Computed values

Q: What does DFT-r2SCAN give for Y2Ir3PdGe4 (P-4m2)?
A: The worst-axis resistivity scaling figure of merit ρ0 × λ is 57.0 ×10⁻¹⁶ Ω m².

Q: What does DFT-r2SCAN give for VFe3Ni4 (I4/mmm)?
A: The worst-axis resistivity scaling figure of merit ρ0 × λ is 16.7 ×10⁻¹⁶ Ω m² and the current spin polarization is -7 %.

Task: estimate the DFT-r2SCAN result for La2Au3Sb (Pmm2).
Answer: worst-axis resistivity scaling figure of merit ρ0 × λ 61.0 ×10⁻¹⁶ Ω m²

Q: What does DFT-r2SCAN give for Sc2GeSe (R-3m)?
A: The worst-axis resistivity scaling figure of merit ρ0 × λ is 54.5 ×10⁻¹⁶ Ω m².

Task: estimate the DFT-r2SCAN result for ZrPt5As (P4/mmm).
Answer: worst-axis resistivity scaling figure of merit ρ0 × λ 36.1 ×10⁻¹⁶ Ω m²

Q: What does DFT-r2SCAN give for Zr3N2 (P-3m1)?
A: The worst-axis resistivity scaling figure of merit ρ0 × λ is 16.5 ×10⁻¹⁶ Ω m².

Task: estimate the DFT-r2SCAN result for Sr2MgZn3Al4 (P-4m2).
Answer: worst-axis resistivity scaling figure of merit ρ0 × λ 18.0 ×10⁻¹⁶ Ω m²

Task: estimate the DFT-r2SCAN result for Au4In3Sn3 (Cm).
Answer: worst-axis resistivity scaling figure of merit ρ0 × λ 25.9 ×10⁻¹⁶ Ω m²

Task: estimate the DFT-r2SCAN result for Ti3Fe2Ga3 (P-62m).
Answer: worst-axis resistivity scaling figure of merit ρ0 × λ 23.5 ×10⁻¹⁶ Ω m² and current spin polarization 30 %

Task: estimate the DFT-r2SCAN result for Ti2IrPdAl2 (P-6m2).
Answer: worst-axis resistivity scaling figure of merit ρ0 × λ 15.5 ×10⁻¹⁶ Ω m²

Task: estimate the DFT-r2SCAN result for VPt2Au (P4/mmm).
Answer: worst-axis resistivity scaling figure of merit ρ0 × λ 17.7 ×10⁻¹⁶ Ω m²

Q: What does DFT-r2SCAN give for Y3RhPt2In2Ge (Amm2)?
A: The worst-axis resistivity scaling figure of merit ρ0 × λ is 28.3 ×10⁻¹⁶ Ω m².

Task: estimate the DFT-r2SCAN result for Zr2Ti3Ru (R-3m).
Answer: worst-axis resistivity scaling figure of merit ρ0 × λ 17.7 ×10⁻¹⁶ Ω m²

Task: estimate the DFT-r2SCAN result for YMg7 (I4/mmm).
Answer: worst-axis resistivity scaling figure of merit ρ0 × λ 22.2 ×10⁻¹⁶ Ω m²

Task: estimate the DFT-r2SCAN result for PdPt8In2 (Immm).
Answer: worst-axis resistivity scaling figure of merit ρ0 × λ 16.9 ×10⁻¹⁶ Ω m²

Task: estimate the DFT-r2SCAN result for NbAuZn2 (P4/mmm).
Answer: worst-axis resistivity scaling figure of merit ρ0 × λ 17.5 ×10⁻¹⁶ Ω m²

Q: What does DFT-r2SCAN give for Sc3NbPd12 (P4/mmm)?
A: The worst-axis resistivity scaling figure of merit ρ0 × λ is 37.2 ×10⁻¹⁶ Ω m².

Task: estimate the DFT-r2SCAN result for Hf4Fe3Ir (Pmmm).
Answer: worst-axis resistivity scaling figure of merit ρ0 × λ 22.0 ×10⁻¹⁶ Ω m²

Q: What does DFT-r2SCAN give for Mg2Pt3Al (Cmmm)?
A: The worst-axis resistivity scaling figure of merit ρ0 × λ is 18.6 ×10⁻¹⁶ Ω m².

Q: What does DFT-r2SCAN give for WAlB MAB phase?
A: The worst-axis resistivity scaling figure of merit ρ0 × λ is 52.1 ×10⁻¹⁶ Ω m².

Task: estimate the DFT-r2SCAN result for Ca2HfTaN4 (P2/m).
Answer: worst-axis resistivity scaling figure of merit ρ0 × λ 20.1 ×10⁻¹⁶ Ω m²

Q: What does DFT-r2SCAN give for Zr2Ni2As3 (C2/m)?
A: The worst-axis resistivity scaling figure of merit ρ0 × λ is 29.1 ×10⁻¹⁶ Ω m².

Q: What does DFT-r2SCAN give for LaNi3Pt2 (P6/mmm)?
A: The worst-axis resistivity scaling figure of merit ρ0 × λ is 16.7 ×10⁻¹⁶ Ω m² and the current spin polarization is 15 %.

Task: estimate the DFT-r2SCAN result for ScMnC2 (P6_3/mmc).
Answer: worst-axis resistivity scaling figure of merit ρ0 × λ 34.6 ×10⁻¹⁶ Ω m²

Q: What does DFT-r2SCAN give for Y2Ni6Ga (C2/m)?
A: The worst-axis resistivity scaling figure of merit ρ0 × λ is 22.4 ×10⁻¹⁶ Ω m².

Task: estimate the DFT-r2SCAN result for Ti4RuCu (P4/mmm).
Answer: worst-axis resistivity scaling figure of merit ρ0 × λ 31.9 ×10⁻¹⁶ Ω m²

Q: What does DFT-r2SCAN give for Sc4Pd3Cu (P4/mmm)?
A: The worst-axis resistivity scaling figure of merit ρ0 × λ is 20.5 ×10⁻¹⁶ Ω m².

Task: estimate the DFT-r2SCAN result for Cr3GeN (P-4m2).
Answer: worst-axis resistivity scaling figure of merit ρ0 × λ 29.3 ×10⁻¹⁶ Ω m²

Task: estimate the DFT-r2SCAN result for VPt6Sn (P4/mmm).
Answer: worst-axis resistivity scaling figure of merit ρ0 × λ 37.8 ×10⁻¹⁶ Ω m²

Q: What does DFT-r2SCAN give for Sc3Co2Si2 (Pbcm)?
A: The worst-axis resistivity scaling figure of merit ρ0 × λ is 44.5 ×10⁻¹⁶ Ω m² and the current spin polarization is -2 %.

Q: What does DFT-r2SCAN give for Sc8RuAg2 (C2/m)?
A: The worst-axis resistivity scaling figure of merit ρ0 × λ is 129 ×10⁻¹⁶ Ω m².

Q: What does DFT-r2SCAN give for Y5Mg (P4/mmm)?
A: The worst-axis resistivity scaling figure of merit ρ0 × λ is 113 ×10⁻¹⁶ Ω m².